Task: estimate the DFT (PBEsol) result for C54 TiGe2 (space group Fddd) (-1.5% uniaxial strain along [001]).
Answer: N(E) within ~0.2 eV of E_F 0.342 states/eV per atom, strain energy per atom 3.089 meV per atom and stress along the uniaxial loading direction (positive for tension) -4.619 GPa